Formula  Space group  Case  Theory  D$_{calc}$ [g/cm^3]  Average distance from each atom to its closest neighbor [Å]  Distance from lead to the closest atom in its first coordination shell [Å]  First-shell Pb bond distance (max.) [Å]  ε$_⊥$ (normal to the (001) plane) [%]
Pb$_2$SnTiO$_6$  #225  -0.75% (001) biaxial strain  PBEsol  8.888  2.124  2.805  2.824  0.603